{"formula": "yttrium iridium bromide Y7IrBr12", "sg": "R-3", "xc": "r²SCAN+rVV10", "volume [Å³/atom]": 31.1}
{"formula": "La4Bi2N", "sg": "P21/m", "xc": "r²SCAN+rVV10", "resistivity times mean free path along worst axis [×10⁻¹⁶ Ω m²]": 122, "spin polarisation of current [%]": 54}
{"formula": "iron rhodium oxide FeRh2O6", "sg": "P-31m", "xc": "r²SCAN+U", "elastic constant (C11) [GPa]": 318, "elastic constant (C12) [GPa]": 166, "elastic constant (C13) [GPa]": 142, "elastic constant (C33) [GPa]": 218, "elastic constant (C44) [GPa]": 97.8, "elastic constant (C15) [GPa]": -25.5}
{"formula": "lithium silver iridium fluoride LiAg2IrF8", "sg": "P2/m", "xc": "r²SCAN+rVV10", "energy above hull [meV/atom]": 53, "cohesive energy [eV/atom]": 3.64, "density [g/cm³]": 5.72, "formation energy with spin-orbit coupling [eV/atom]": -1.770}
{"formula": "thulium yttrium chromium oxide TmYCr2O8", "sg": "F222", "xc": "r²SCAN+U", "formation energy [eV/atom]": -2.81}
{"formula": "Cs4PoO5", "sg": "I4", "xc": "r2SCAN meta-GGA", "distance to the next valence band [eV]": 0.32}
{"formula": "Sc-Mg-Zn compound Sc3MgZn8", "sg": "P3m1", "xc": "r2SCAN meta-GGA", "width of hyperbolic range [eV]": 0.00, "mean interband ε2 from 800 to 2500 nm": 51}
{"formula": "VTl2Br4F2", "sg": "I4/mmm", "xc": "r²SCAN+U+rVV10 shifted to the HSE06 gap", "computed onset above band gap [eV]": 0.30, "onset of direct absorption at 10 per μm [eV]": 3.62, "direct absorption at 589 nm [per μm]": 0.19, "efficiency of an ideal solar cell 0.5 μm thick by direct absorption [%]": 14.0}
{"formula": "GeIrS4", "sg": "C2/m", "xc": "r²SCAN+rVV10", "field gradient Vzz (Ge) [×10²¹ V/m²]": -4.91, "field gradient's asymmetry (Ge)": 0.59, "quadrupole coupling size (Ge) [MHz]": 23.2, "highest NQR line (Ge) [MHz]": 3.76}
{"formula": "Eu3Pt2", "sg": "R-3", "xc": "r2SCAN meta-GGA", "resistivity times mean free path along worst axis [×10⁻¹⁶ Ω m²]": 46.3, "spin polarisation of current [%]": -47}
{"formula": "barium lanthanum molybdenum oxide Ba3La2MoO9", "sg": "P-3m1", "xc": "r2SCAN meta-GGA", "volume [Å³/atom]": 17.3}
{"formula": "sodium silicide", "sg": "C2/c", "xc": "r²SCAN shifted to the HSE06 gap", "computed onset above band gap [eV]": 0.15, "onset of direct absorption at 10 per μm [eV]": 2.16, "direct absorption at 589 nm [per μm]": 9.0, "efficiency of an ideal solar cell 0.5 μm thick by direct absorption [%]": 24.3}
{"formula": "CaLaAgAu", "sg": "F-43m", "xc": "r2SCAN meta-GGA", "reflectance (450 nm) [%]": 40, "reflectance (550 nm) [%]": 52, "reflectance (633 nm) [%]": 54, "reflectance (650 nm) [%]": 52}
{"formula": "La2Pt3", "sg": "Cmce", "xc": "r2SCAN meta-GGA", "wavelength (dip in reflectance) [nm]": 630, "reflectance (dip in reflectance) [%]": 45}
{"formula": "Ti-V-Mo compound TiV6Mo5", "sg": "Cmmm", "xc": "r2SCAN meta-GGA", "mean Bader charge (Ti) [e]": 1.02, "mean Bader charge (V) [e]": 0.52, "mean Bader charge (Mo) [e]": -0.82}
{"formula": "Y-Zn-Al compound Y2Zn4Al3", "sg": "Cmce", "xc": "r2SCAN meta-GGA", "interband ε2 (0.5 eV)": 106, "interband ε2 (0.75 eV)": 56, "interband ε2 (1 eV)": 43, "interband ε2 (1.25 eV)": 35, "interband ε2 (1.5 eV)": 28, "interband ε2 (2 eV)": 22}
{"formula": "HfRu2Zn", "sg": "P4/mmm", "xc": "r2SCAN meta-GGA", "permittivity at 633 nm (ε1)": 0.98, "permittivity at 633 nm (ε2)": 9.1}
{"formula": "Ca2Mn(BO3)2", "sg": "P-1", "xc": "r²SCAN+U", "distance to the next valence band of its spin [eV]": 0.32}
{"formula": "GaLaO2S", "sg": "P4mm", "xc": "r²SCAN shifted to the HSE06 gap", "refractive index at long wavelengths": 2.16, "electronic permittivity": 4.66, "refractive index at 589 nm": 2.23, "birefringence at long wavelengths": 0.051, "birefringence at 589 nm": 0.069, "onset of direct absorption at 1 per μm [eV]": 3.07}
{"formula": "niobium germanide Nb3Ge2", "sg": "P4/mbm", "xc": "r2SCAN meta-GGA", "reflectance (450 nm) [%]": 47, "reflectance (550 nm) [%]": 50, "reflectance (633 nm) [%]": 56, "reflectance (650 nm) [%]": 56}
{"formula": "RbAu2As", "sg": "Cmcm", "xc": "r²SCAN+rVV10", "electron mass (along a) [m_e]": 0.092, "electron mass (along c) [m_e]": 0.38, "electron mass (along b) [m_e]": 1.2}
{"formula": "CdS2O3·2H2O", "sg": "P2_1/c", "xc": "r²SCAN+rVV10", "mean Bader basin volume (Cd) [Å³]": 16.0, "mean Bader basin volume (H) [Å³]": 1.8, "mean Bader basin volume (S) [Å³]": 16.4, "mean Bader basin volume (O) [Å³]": 16.0}
{"formula": "La-Ni-Pd-Ga compound La2Ni3PdGa4", "sg": "P-4m2", "xc": "r2SCAN meta-GGA", "mean Bader charge (La) [e]": 1.53, "mean Bader charge (Ni) [e]": -0.63, "mean Bader charge (Pd) [e]": -0.83, "mean Bader charge (Ga) [e]": -0.09}
{"formula": "HoSbO4", "sg": "P2_1/c", "xc": "HSE06 hybrid DFT", "remark": "4f levels left out", "computed band gap [eV]": 4.31}
{"formula": "In2PoSe2", "sg": "I4_1md", "xc": "r²SCAN+rVV10", "distance to the next valence band [eV]": 0.00}
{"formula": "ytterbium niobium fluoride YbNbF7", "sg": "P2_1/m", "xc": "r2SCAN meta-GGA", "electrons per atom (filled shells, F 2p)": 5.5, "band centre from the Fermi level (filled shells, F 2p) [eV]": -6.72}
{"formula": "MnNaTeO6", "sg": "P-31c", "xc": "r2SCAN meta-GGA", "magnetic moment [μB/atom]": 0.22}
{"formula": "At2Cl", "sg": "C2", "xc": "r²SCAN+rVV10 shifted to the HSE06 gap", "refractive index at 589 nm (nearly perpendicular to the bc plane)": 2.41, "refractive index at 589 nm (along b)": 3.45, "refractive index at 589 nm (at 4° from c)": 4.07}
{"formula": "Sc-Ag-Ga compound Sc5AgGa2", "sg": "I4/mcm", "xc": "r2SCAN meta-GGA", "states at the Fermi level per eV per atom of its element (Sc 3d)": 1.11, "states at the Fermi level per eV per atom of its element (Ag 4d)": 0.036, "states at the Fermi level per eV per atom of its element (Ga 4s)": 0.017, "states at the Fermi level per eV per atom of its element (Ga 4p)": 0.21}
{"formula": "C10H14N8O5", "sg": "Pmmn", "xc": "HSE06 hybrid DFT", "computed band gap [eV]": 6.35}
{"formula": "potassium thallium actinium oxide K3TlAc2O6", "sg": "C2/m", "xc": "r2SCAN meta-GGA", "electron effective mass [m_e]": 0.55}
{"formula": "La-Fe-In compound La3Fe2In3", "sg": "C2/m", "xc": "r2SCAN meta-GGA", "elastic constant (C44) [GPa]": 35.4, "elastic constant (C55) [GPa]": 10.6, "elastic constant (C66) [GPa]": 44.8, "elastic constant (C15) [GPa]": 6.1, "elastic constant (C25) [GPa]": -1.2, "elastic constant (C35) [GPa]": -4.7}